Relaxed structures from a DFT study of Ge on Al's site next to Mg on Al's site in Al2O3 (R-3c)

They can include metastable forms and reference structures, such as a clean host or a free molecule. Learned potentials proposed many of the starting structures, and made any amorphous part.

A periodic cell (Al74GeMgO114, charge -2), relaxed in r2SCAN:
190
Lattice="4.7594 10.9914 -4.332 7.1392 -9.6175 -4.332 -11.8986 -1.3739 -4.332" pbc="T T T"
O -0.748 -1.502 -11.912
O 1.543 0.063 -11.926
O -0.93 1.383 -11.904
Al -0.04 -0.016 -11.067
Al -0.008 -2.75 -10.588
Al 2.349 1.331 -10.584
Al -2.392 1.381 -10.584
O -1.671 -5.345 -9.786
O -3.854 -4.109 -9.75
O 0.933 -4.103 -9.768
O -1.675 -2.83 -9.782
O -4.035 -1.258 -9.755
O 5.494 1.249 -9.776
O 3.109 2.851 -9.775
O -3.84 4.121 -9.756
O 0.869 4.108 -9.752
O 3.112 -2.862 -9.746
O 0.713 -1.27 -9.733
O 5.487 -1.276 -9.748
O -1.468 0.007 -9.745
O 3.285 -0.029 -9.697
O -4.033 1.264 -9.746
O 0.712 1.254 -9.736
O -1.659 2.859 -9.741
O -1.663 5.385 -9.745
Al -4.761 -5.483 -8.902
Al -0.011 -5.457 -8.888
Al -2.387 -1.37 -8.903
Al 2.369 -1.391 -8.891
Al 7.137 -1.372 -8.905
Al -4.766 2.749 -8.907
Al -0.012 2.744 -8.903
Al 4.769 2.74 -8.934
Al -2.388 6.871 -8.902
Al -4.752 -8.236 -8.421
Al -2.373 -4.111 -8.425
Al 2.383 -4.135 -8.43
Al -4.771 0.008 -8.414
Al -0.002 0.001 -8.416
Al 4.747 -0.004 -8.426
Al 9.514 -0.005 -8.424
Al -2.385 4.12 -8.424
Al 2.371 4.14 -8.424
Al -4.772 8.25 -8.413
Ge -0.034 -8.175 -8.126
O -0.727 -4.101 -7.665
O -3.123 -8.356 -7.576
O -5.505 -6.755 -7.584
O -0.946 -6.522 -7.641
O -3.36 -5.457 -7.577
O 1.501 -5.516 -7.644
O -5.514 -4.222 -7.577
O 4.042 -4.225 -7.585
O -3.116 -2.627 -7.588
O 1.669 -2.628 -7.582
O 6.406 -2.634 -7.583
O -5.674 -1.402 -7.624
O -0.928 -1.351 -7.575
O 3.843 -1.375 -7.568
O 8.588 -1.376 -7.589
O -3.114 -0.106 -7.585
O 1.647 -0.106 -7.575
O 6.406 -0.111 -7.589
O -5.487 1.5 -7.598
O -0.73 1.491 -7.582
O 4.03 1.486 -7.59
O 8.8 1.473 -7.562
O -3.295 2.75 -7.589
O 6.222 2.73 -7.566
O 1.458 2.752 -7.588
O -5.472 4.031 -7.621
O -0.736 4.012 -7.577
O 4.035 4.008 -7.594
O 8.791 4.013 -7.564
O -7.869 5.604 -7.595
O -3.107 5.597 -7.582
O -5.686 6.868 -7.587
O -0.924 6.87 -7.579
O -3.115 8.093 -7.572
O -1.114 -9.881 -7.543
O 1.629 5.603 -7.546
Al 4.763 5.494 -6.752
Al -7.148 -6.869 -6.74
Al -2.436 -6.824 -6.716
Al 2.416 -6.833 -6.734
Al -4.762 -2.741 -6.743
Al 0.008 -2.743 -6.741
Al 4.759 -2.745 -6.738
Al 9.517 -2.743 -6.742
Al -7.133 1.373 -6.654
Al -2.381 1.378 -6.734
Al 2.381 1.378 -6.742
Al 7.142 1.368 -6.734
Al -4.765 5.496 -6.745
Al -0.009 5.496 -6.733
Al -2.378 9.581 -6.733
Al 2.45 -9.603 -6.258
Al -4.783 -5.482 -6.255
Al 4.78 -5.491 -6.258
Al -7.137 -1.376 -6.272
Al -2.374 -1.371 -6.254
Al 2.381 -1.37 -6.251
Al 7.135 -1.371 -6.258
Al 4.765 2.747 -6.27
Al -9.516 2.757 -6.263
Al -4.761 2.759 -6.265
Al 0.003 2.752 -6.256
Al -2.386 6.856 -6.258
Al 2.374 6.853 -6.259
Al 7.136 6.872 -6.262
Mg -0.022 -5.467 -6.199
O -6.323 0.052 -5.541
O -8.675 1.335 -5.5
O -6.413 2.739 -5.515
O 3.185 -8.152 -5.357
O 1.002 -6.964 -5.414
O 5.697 -6.864 -5.408
O -1.785 -5.612 -5.353
O 3.129 -5.598 -5.419
O 7.868 -5.595 -5.416
O -8.791 -4.02 -5.409
O -4.054 -4.001 -5.409
O 5.492 -4.004 -5.416
O 0.774 -3.896 -5.383
O -6.228 -2.752 -5.417
O -1.463 -2.739 -5.408
O 3.313 -2.74 -5.41
O -8.801 -1.506 -5.428
O -4.023 -1.49 -5.42
O 5.486 -1.482 -5.424
O 0.734 -1.44 -5.421
O -1.636 0.118 -5.426
O 3.113 0.116 -5.421
O -3.811 1.381 -5.435
O 0.928 1.383 -5.42
O 5.679 1.373 -5.422
O -1.636 2.641 -5.414
O 3.111 2.639 -5.43
O -4.003 4.239 -5.439
O 0.728 4.236 -5.417
O 5.488 4.234 -5.429
O -1.455 5.495 -5.414
O 3.301 5.49 -5.421
O 0.724 6.762 -5.408
O 5.486 6.755 -5.426
O 3.111 8.34 -5.42
O 0.934 9.607 -5.41
Al 4.794 -8.249 -4.556
Al -2.396 -4.114 -4.569
Al 2.381 -4.118 -4.578
Al -9.524 -0.011 -4.582
Al -4.766 0.015 -4.59
Al 0.006 0.012 -4.574
Al 4.761 0.006 -4.576
Al -2.371 4.116 -4.571
Al 2.383 4.118 -4.574
Al 4.761 8.234 -4.575
Al 2.387 -6.902 -4.104
Al -4.765 -2.737 -4.096
Al 0.024 -2.748 -4.101
Al 4.752 -2.742 -4.093
Al -2.383 1.359 -4.077
Al 2.392 1.381 -4.087
Al 0.005 5.501 -4.09
Al 4.758 5.483 -4.09
O 1.654 -5.391 -3.263
O 3.839 -4.121 -3.252
O -5.49 -1.259 -3.257
O 4.026 -1.264 -3.254
O -3.193 -0.08 -3.266
O 4.036 1.259 -3.265
O 1.631 2.866 -3.28
O 3.828 4.116 -3.265
O 1.647 5.393 -3.26
O -0.921 -4.122 -3.249
O -3.112 -2.875 -3.245
O 1.666 -2.852 -3.228
O -0.696 -1.273 -3.245
O 1.467 0.009 -3.248
O -5.113 1.249 -3.216
O -0.72 1.262 -3.249
O -3.049 2.883 -3.241
O -0.901 4.135 -3.244
Al -2.34 -1.408 -2.411
Al 2.382 -1.372 -2.399
Al 0.009 2.749 -2.408
Al 0.008 -0.004 -1.924
O 0.918 -1.386 -1.09
O -1.625 -0.127 -1.064
O 0.719 1.484 -1.086

A periodic cell (Al74GeMgO114, charge +1, net moment 1 μB), relaxed in HSEsol:
190
Lattice="4.73 10.9236 -4.3021 7.0951 -9.5581 -4.3021 -11.8251 -1.3654 -4.3021" pbc="T T T"
O -0.731 -1.486 -11.852
O 1.643 0.111 -11.83
O -0.908 1.361 -11.823
Al -0.001 -0.025 -11.028
Al -0.013 -2.746 -10.531
Al -2.373 1.372 -10.521
Al 2.371 1.374 -10.515
O -1.637 -5.343 -9.671
O -3.812 -4.1 -9.684
O 0.92 -4.09 -9.671
O 3.09 -2.851 -9.68
O -1.649 -2.846 -9.684
O -4.018 -1.259 -9.68
O 0.7 -1.269 -9.719
O 5.443 -1.254 -9.671
O -1.474 -0.013 -9.699
O 3.261 0.004 -9.654
O 5.462 1.249 -9.702
O -4.006 1.252 -9.674
O -1.638 2.84 -9.677
O 3.086 2.845 -9.672
O -3.813 4.092 -9.675
O 0.913 4.111 -9.699
O -1.643 5.351 -9.681
O 0.73 1.24 -9.649
Al -2.397 -1.386 -8.851
Al 2.353 -1.395 -8.899
Al -4.724 -5.466 -8.845
Al 0.002 -5.457 -8.834
Al 7.096 -1.366 -8.848
Al -4.734 2.729 -8.842
Al 4.741 2.721 -8.84
Al -0.003 2.768 -8.828
Al -2.362 6.823 -8.839
Al -4.73 -8.192 -8.354
Al -2.365 -4.099 -8.365
Al 2.373 -4.107 -8.374
Al -4.731 0.01 -8.364
Al -0.12 0.001 -8.428
Al 4.745 0.003 -8.358
Al 9.452 -0.004 -8.372
Al -2.379 4.099 -8.361
Al 2.359 4.108 -8.361
Al -4.728 8.189 -8.358
O 1.538 -0.179 -7.651
O 4.115 1.489 -7.553
O 1.37 2.818 -7.554
O -0.919 -9.561 -7.523
O -3.091 -8.309 -7.519
O -5.453 -6.714 -7.532
O -0.723 -6.71 -7.523
O -3.28 -5.461 -7.535
O 1.449 -5.448 -7.519
O -5.449 -4.208 -7.527
O -0.722 -4.2 -7.524
O 4.002 -4.201 -7.525
O -3.094 -2.621 -7.53
O 1.637 -2.58 -7.514
O 6.372 -2.621 -7.532
O -5.655 -1.359 -7.521
O -0.936 -1.369 -7.54
O 3.789 -1.353 -7.502
O 8.545 -1.372 -7.534
O -3.094 -0.112 -7.53
O 6.384 -0.121 -7.53
O -5.462 1.479 -7.523
O -0.737 1.473 -7.524
O 8.738 1.477 -7.532
O -3.292 2.731 -7.525
O 6.208 2.749 -7.521
O -5.457 3.985 -7.524
O -0.762 4.004 -7.518
O 3.997 3.981 -7.513
O 8.746 3.985 -7.527
O -7.821 5.57 -7.529
O -3.095 5.581 -7.529
O 1.638 5.591 -7.53
O -5.65 6.824 -7.535
O -0.919 6.833 -7.525
O -3.092 8.087 -7.519
Mg 2.38 1.402 -6.757
Al -7.088 -6.829 -6.686
Al -2.367 -6.821 -6.686
Al 2.363 -6.827 -6.686
Al -4.73 -2.733 -6.688
Al -0.016 -2.72 -6.69
Al 4.749 -2.741 -6.693
Al 9.457 -2.732 -6.692
Al -7.089 1.387 -6.673
Al -2.374 1.372 -6.688
Al 7.096 1.365 -6.696
Al -4.733 5.46 -6.7
Al -0.002 5.465 -6.694
Al 4.729 5.456 -6.688
Al -2.352 9.562 -6.692
Al 2.371 -9.557 -6.218
Al -4.731 -5.456 -6.217
Al 0 -5.457 -6.206
Al 4.727 -5.464 -6.209
Al -7.088 -1.379 -6.19
Al -2.38 -1.36 -6.217
Al 7.101 -1.37 -6.223
Al -9.449 2.743 -6.189
Al -4.73 2.734 -6.211
Al 0.003 2.745 -6.219
Al 4.741 2.721 -6.221
Al -2.36 6.826 -6.216
Al 2.361 6.833 -6.22
Al 7.098 6.82 -6.205
Al 2.432 -1.42 -6.147
O 3.091 -8.079 -5.381
O 0.918 -6.822 -5.373
O 5.648 -6.83 -5.371
O -1.639 -5.565 -5.375
O 3.09 -5.575 -5.372
O 7.824 -5.582 -5.38
O -8.736 -3.986 -5.373
O -4.004 -3.979 -5.38
O 0.731 -3.963 -5.377
O 5.461 -3.992 -5.376
O 3.303 -2.763 -5.356
O -6.176 -2.736 -5.371
O -1.437 -2.714 -5.375
O -8.734 -1.477 -5.377
O -4.012 -1.475 -5.382
O 5.46 -1.492 -5.379
O 0.747 -1.431 -5.422
O -6.379 0.114 -5.381
O -1.655 0.11 -5.378
O -8.545 1.366 -5.372
O -3.816 1.368 -5.375
O 5.65 1.36 -5.367
O -6.37 2.624 -5.368
O -1.641 2.617 -5.372
O -4.006 4.21 -5.375
O 0.725 4.214 -5.367
O 5.451 4.209 -5.372
O -1.45 5.465 -5.371
O 3.285 5.477 -5.374
O 0.723 6.717 -5.378
O 5.456 6.717 -5.379
O 3.091 8.307 -5.39
O 0.918 9.556 -5.383
O 3.107 0.074 -5.322
O 0.885 1.368 -5.318
O 3.113 2.65 -5.301
Al 4.728 8.192 -4.552
Al 4.725 -8.195 -4.54
Al -2.366 -4.091 -4.543
Al 2.367 -4.113 -4.524
Al -9.459 -0.001 -4.535
Al -4.733 0.002 -4.543
Al -0.041 -0.004 -4.538
Al 4.772 -0.026 -4.534
Al -2.362 4.094 -4.542
Al 2.369 4.143 -4.534
Al 2.372 -6.826 -4.059
Al -4.728 -2.73 -4.062
Al 0 -2.745 -4.052
Al -2.374 1.373 -4.058
Ge 2.365 1.371 -4.1
Al -0.006 5.46 -4.065
Al 4.735 5.463 -4.06
Al 4.74 -2.748 -4.05
Al -7.095 1.369 -4.049
O 1.641 -5.346 -3.224
O -0.915 -4.098 -3.228
O 3.812 -4.101 -3.216
O -3.083 -2.834 -3.234
O 1.645 -2.831 -3.234
O -5.45 -1.254 -3.234
O -0.705 -1.25 -3.233
O 4.02 -1.26 -3.212
O -3.281 0.001 -3.228
O 1.468 0.006 -3.231
O -0.732 1.245 -3.209
O -5.452 1.257 -3.229
O 3.992 1.262 -3.226
O -3.092 2.849 -3.223
O 1.635 2.825 -3.223
O -0.919 4.093 -3.222
O 3.807 4.11 -3.203
O 1.637 5.339 -3.218
Al -2.366 -1.364 -2.394
Al 2.383 -1.381 -2.372
Al -0.022 2.728 -2.372
Al -0.013 0.004 -1.892
O 0.922 -1.36 -1.084
O -1.646 -0.113 -1.075
O 0.726 1.474 -1.073

A periodic cell (Al74GeMgO114), relaxed in HSEsol:
190
Lattice="4.73 10.9236 -4.3021 7.0951 -9.5581 -4.3021 -11.8251 -1.3654 -4.3021" pbc="T T T"
O -0.726 -1.479 -11.839
O 1.641 0.112 -11.831
O -0.915 1.363 -11.828
Al 0.001 -0.006 -10.99
Al -0.004 -2.737 -10.521
Al -2.362 1.367 -10.51
Al 2.364 1.365 -10.504
O -1.639 -5.346 -9.674
O -3.812 -4.1 -9.684
O 0.916 -4.103 -9.684
O -1.645 -2.846 -9.681
O 3.086 -2.844 -9.677
O -4.006 -1.256 -9.678
O 0.713 -1.268 -9.704
O 5.456 -1.255 -9.678
O -1.45 -0.002 -9.678
O 3.284 0 -9.674
O -4.002 1.253 -9.673
O 0.723 1.252 -9.674
O 5.47 1.252 -9.704
O -1.642 2.845 -9.677
O 3.087 2.844 -9.674
O -3.815 4.095 -9.678
O 0.91 4.112 -9.704
O -1.647 5.354 -9.684
Al -4.729 -5.463 -8.846
Al 0.002 -5.46 -8.836
Al -2.367 -1.368 -8.844
Al 2.347 -1.373 -8.84
Al 7.098 -1.366 -8.844
Al -4.734 2.729 -8.844
Al 0.002 2.75 -8.84
Al 4.745 2.719 -8.84
Al -2.365 6.824 -8.836
Al -4.731 -8.193 -8.355
Al -2.366 -4.096 -8.364
Al 2.367 -4.108 -8.362
Al -4.726 0.005 -8.365
Al -0.007 -0.012 -8.363
Al 4.743 0.001 -8.363
Al 9.459 -0.001 -8.364
Al -2.377 4.099 -8.362
Al 2.357 4.107 -8.363
Al -4.73 8.192 -8.355
O 1.594 -0.228 -7.557
O 4.129 1.494 -7.557
O 1.37 2.829 -7.557
O -0.919 -9.558 -7.529
O -3.089 -8.305 -7.529
O -5.456 -6.713 -7.535
O -0.728 -6.718 -7.526
O -3.283 -5.46 -7.537
O 1.446 -5.471 -7.528
O -5.455 -4.207 -7.53
O -0.727 -4.212 -7.526
O 4.01 -4.212 -7.527
O 1.642 -2.664 -7.52
O -3.098 -2.622 -7.531
O 6.372 -2.621 -7.527
O -5.655 -1.358 -7.522
O -0.933 -1.378 -7.53
O 3.816 -1.36 -7.517
O 8.549 -1.371 -7.531
O -3.092 -0.112 -7.527
O 6.389 -0.118 -7.53
O -5.46 1.477 -7.526
O -0.722 1.471 -7.517
O 8.74 1.477 -7.526
O -3.288 2.728 -7.527
O 6.215 2.754 -7.52
O -5.453 3.984 -7.526
O -0.764 4.005 -7.52
O 3.999 3.985 -7.517
O 8.744 3.988 -7.528
O -7.821 5.572 -7.53
O -3.097 5.579 -7.528
O 1.637 5.592 -7.53
O -5.65 6.824 -7.535
O -0.92 6.831 -7.526
O -3.089 8.084 -7.526
Mg 2.364 1.365 -6.82
Al -7.092 -6.826 -6.689
Al -2.371 -6.826 -6.688
Al 2.364 -6.831 -6.689
Al -4.731 -2.733 -6.69
Al 0.001 -2.736 -6.695
Al 4.727 -2.73 -6.692
Al 9.461 -2.731 -6.69
Al -7.09 1.385 -6.677
Al -2.363 1.367 -6.692
Al 7.098 1.369 -6.695
Al -4.733 5.464 -6.689
Al -0.005 5.463 -6.695
Al 4.73 5.458 -6.692
Al -2.361 9.562 -6.688
Al 2.372 -9.558 -6.219
Al -4.734 -5.456 -6.219
Al -0.001 -5.466 -6.208
Al 4.726 -5.46 -6.213
Al -7.091 -1.38 -6.194
Al -2.371 -1.371 -6.22
Al 2.351 -1.362 -6.226
Al 7.101 -1.367 -6.22
Al -9.451 2.741 -6.194
Al -4.727 2.732 -6.213
Al 0.01 2.741 -6.226
Al 4.733 2.716 -6.226
Al -2.369 6.83 -6.208
Al 2.363 6.834 -6.22
Al 7.094 6.823 -6.213
O 3.095 -8.079 -5.382
O 0.919 -6.829 -5.375
O 5.647 -6.827 -5.373
O -1.643 -5.571 -5.376
O 3.088 -5.572 -5.376
O 7.822 -5.579 -5.383
O -8.737 -3.985 -5.373
O -4.008 -3.981 -5.379
O 0.72 -3.989 -5.37
O 5.453 -3.987 -5.377
O -6.176 -2.735 -5.372
O -1.45 -2.731 -5.376
O 3.283 -2.728 -5.374
O -8.736 -1.475 -5.377
O -4.011 -1.477 -5.382
O 0.717 -1.481 -5.368
O 5.465 -1.487 -5.375
O -6.378 0.111 -5.383
O -1.656 0.106 -5.375
O -8.545 1.365 -5.377
O -3.815 1.366 -5.377
O 5.654 1.361 -5.368
O -6.371 2.619 -5.373
O -1.639 2.617 -5.374
O -4.005 4.207 -5.376
O 0.723 4.216 -5.368
O 5.45 4.207 -5.374
O -1.45 5.466 -5.371
O 3.284 5.476 -5.375
O 0.725 6.717 -5.376
O 5.455 6.717 -5.377
O 3.091 8.307 -5.382
O 0.921 9.557 -5.379
O 3.108 0.079 -5.314
O 0.879 1.364 -5.314
O 3.106 2.652 -5.314
Al 4.727 -8.192 -4.534
Al -2.367 -4.094 -4.542
Al 2.364 -4.093 -4.542
Al -9.461 0 -4.53
Al -4.732 -0.001 -4.544
Al -0.039 -0.018 -4.539
Al 4.764 -0.025 -4.539
Al -2.363 4.094 -4.542
Al 2.368 4.139 -4.539
Al 4.729 8.194 -4.544
Al 2.373 -6.819 -4.06
Al -4.73 -2.731 -4.062
Al 0.002 -2.738 -4.063
Al 4.728 -2.739 -4.061
Al -7.096 1.366 -4.053
Al -2.372 1.37 -4.061
Ge 2.364 1.365 -4.124
Al -0.008 5.463 -4.063
Al 4.736 5.464 -4.061
O 1.641 -5.344 -3.225
O -0.917 -4.095 -3.224
O 3.811 -4.097 -3.224
O -3.088 -2.834 -3.229
O 1.644 -2.838 -3.224
O -5.453 -1.254 -3.235
O -0.714 -1.251 -3.22
O 4.02 -1.257 -3.207
O -3.281 -0.001 -3.228
O 1.465 0.006 -3.228
O -0.734 1.243 -3.207
O -5.451 1.253 -3.233
O 3.991 1.266 -3.228
O -3.09 2.844 -3.224
O 1.637 2.824 -3.228
O -0.915 4.091 -3.224
O 3.808 4.11 -3.207
O 1.638 5.34 -3.22
Al -2.367 -1.365 -2.388
Al 2.379 -1.38 -2.375
Al -0.021 2.725 -2.375
Al -0.015 0.003 -1.892
O 0.92 -1.36 -1.081
O -1.646 -0.112 -1.07
O 0.725 1.475 -1.075

A periodic cell (Al74GeMgO114, charge -2), relaxed in HSEsol:
190
Lattice="4.73 10.9236 -4.3021 7.0951 -9.5581 -4.3021 -11.8251 -1.3654 -4.3021" pbc="T T T"
O -0.743 -1.494 -11.83
O 1.532 0.065 -11.845
O -0.926 1.375 -11.821
Al -0.041 -0.016 -10.989
Al -0.009 -2.733 -10.515
Al 2.333 1.322 -10.514
Al -2.377 1.372 -10.511
O -1.661 -5.31 -9.72
O -3.829 -4.084 -9.683
O 0.93 -4.078 -9.701
O -1.666 -2.813 -9.716
O 3.093 -2.845 -9.678
O 0.708 -1.261 -9.666
O 5.453 -1.268 -9.68
O -4.011 -1.249 -9.687
O -1.459 0.007 -9.677
O 0.707 1.245 -9.67
O 5.46 1.24 -9.71
O -4.009 1.255 -9.678
O -1.65 2.842 -9.674
O 3.089 2.834 -9.71
O -3.815 4.096 -9.688
O 0.864 4.083 -9.684
O -1.653 5.351 -9.677
O 3.267 -0.028 -9.632
Al 4.739 2.723 -8.872
Al -4.732 -5.449 -8.839
Al -0.012 -5.421 -8.826
Al -2.373 -1.362 -8.84
Al 2.355 -1.382 -8.829
Al 7.093 -1.363 -8.843
Al -4.736 2.732 -8.844
Al -0.012 2.726 -8.84
Al -2.373 6.828 -8.839
Al -4.723 -8.185 -8.363
Al -2.357 -4.087 -8.368
Al 2.368 -4.11 -8.372
Al -4.742 0.007 -8.356
Al -0.002 0 -8.359
Al 4.719 -0.003 -8.369
Al 9.456 -0.005 -8.367
Al -2.37 4.094 -8.366
Al 2.355 4.112 -8.367
Al -4.742 8.2 -8.356
Ge -0.032 -8.123 -8.066
O -0.946 -6.476 -7.596
O 1.49 -5.483 -7.592
O -0.72 -4.073 -7.615
O -5.641 -1.393 -7.57
O -5.437 4.004 -7.567
O -1.108 -9.825 -7.497
O -3.103 -8.306 -7.523
O -5.47 -6.712 -7.532
O -3.342 -5.422 -7.524
O -5.48 -4.197 -7.524
O 4.018 -4.2 -7.533
O -3.096 -2.61 -7.535
O 1.66 -2.611 -7.529
O 6.368 -2.616 -7.531
O 3.818 -1.365 -7.516
O 8.533 -1.368 -7.537
O -0.924 -1.342 -7.522
O -3.094 -0.107 -7.532
O 1.637 -0.107 -7.523
O 6.367 -0.111 -7.536
O -5.454 1.492 -7.544
O -0.725 1.483 -7.529
O 4.006 1.478 -7.538
O 8.746 1.466 -7.51
O -3.277 2.732 -7.537
O 1.447 2.734 -7.536
O 6.182 2.713 -7.515
O -0.731 3.986 -7.525
O 4.011 3.982 -7.543
O 8.737 3.986 -7.513
O -7.819 5.571 -7.542
O -3.087 5.563 -7.529
O 1.62 5.569 -7.494
O -5.652 6.826 -7.534
O -0.919 6.827 -7.527
O -3.095 8.041 -7.52
Al -7.103 -6.827 -6.693
Al -2.422 -6.782 -6.67
Al 2.403 -6.792 -6.687
Al -4.732 -2.725 -6.695
Al 0.01 -2.724 -6.693
Al 4.73 -2.728 -6.691
Al 9.457 -2.726 -6.696
Al -2.366 1.369 -6.687
Al 2.366 1.369 -6.694
Al 7.097 1.36 -6.687
Al -4.735 5.462 -6.697
Al -0.009 5.462 -6.686
Al 4.733 5.46 -6.704
Al -2.364 9.521 -6.686
Al -7.09 1.365 -6.607
Al 2.435 -9.544 -6.219
Al 4.751 -5.457 -6.215
Al -4.753 -5.448 -6.213
Mg -0.023 -5.433 -6.157
Al -7.093 -1.366 -6.228
Al -2.359 -1.363 -6.212
Al 2.366 -1.362 -6.209
Al 7.091 -1.362 -6.215
Al -9.456 2.74 -6.219
Al -4.733 2.741 -6.22
Al 0.003 2.735 -6.213
Al 4.735 2.73 -6.228
Al -2.371 6.813 -6.215
Al 2.36 6.81 -6.216
Al 7.092 6.829 -6.219
O -6.287 0.056 -5.495
O -8.617 1.327 -5.455
O -6.376 2.718 -5.47
O 0.996 -6.922 -5.379
O 5.663 -6.821 -5.37
O 3.11 -5.564 -5.38
O 7.819 -5.562 -5.378
O -8.737 -3.994 -5.372
O -4.03 -3.975 -5.371
O 5.457 -3.978 -5.378
O -6.188 -2.735 -5.379
O -1.452 -2.722 -5.37
O 3.294 -2.723 -5.372
O -8.748 -1.499 -5.392
O -3.999 -1.483 -5.383
O 5.451 -1.473 -5.386
O 0.728 -1.432 -5.384
O -1.626 0.119 -5.389
O 3.093 0.117 -5.383
O -3.784 1.372 -5.399
O 0.924 1.375 -5.382
O 5.645 1.365 -5.384
O -1.626 2.623 -5.376
O 3.091 2.621 -5.392
O -3.979 4.214 -5.401
O 0.723 4.211 -5.38
O 5.453 4.209 -5.391
O -1.444 5.461 -5.376
O 3.283 5.455 -5.383
O 0.719 6.719 -5.371
O 5.451 6.711 -5.388
O 3.091 8.289 -5.382
O 0.93 9.548 -5.374
O 3.163 -8.099 -5.323
O -1.775 -5.579 -5.318
O 0.77 -3.871 -5.347
Al -9.468 -0.013 -4.55
Al -4.731 0.013 -4.558
Al 4.764 -8.198 -4.524
Al -2.381 -4.089 -4.536
Al 2.367 -4.092 -4.545
Al 0.005 0.013 -4.541
Al 4.731 0.006 -4.543
Al -2.356 4.091 -4.538
Al 2.368 4.093 -4.54
Al 4.732 8.184 -4.542
Al 2.372 -6.858 -4.076
Al -4.736 -2.72 -4.067
Al 0.023 -2.73 -4.073
Al 4.723 -2.724 -4.065
Al -2.37 1.351 -4.05
Al 2.377 1.373 -4.059
Al 4.729 5.449 -4.062
Al 0.006 5.467 -4.063
O 1.623 2.85 -3.255
O 1.644 -5.357 -3.24
O -0.917 -4.097 -3.227
O 3.814 -4.095 -3.229
O -3.093 -2.86 -3.222
O 1.656 -2.836 -3.206
O -5.455 -1.25 -3.233
O -0.691 -1.264 -3.222
O 4.002 -1.254 -3.232
O -3.175 -0.083 -3.247
O 1.456 0.009 -3.225
O -5.076 1.242 -3.201
O -0.715 1.253 -3.226
O 4.012 1.251 -3.241
O -3.028 2.867 -3.218
O -0.896 4.11 -3.221
O 3.804 4.09 -3.241
O 1.638 5.358 -3.238
Al -2.325 -1.4 -2.393
Al 2.367 -1.364 -2.383
Al 0.008 2.732 -2.39
Al 0.008 -0.004 -1.912
O 0.913 -1.378 -1.083
O -1.617 -0.127 -1.057
O 0.713 1.476 -1.079
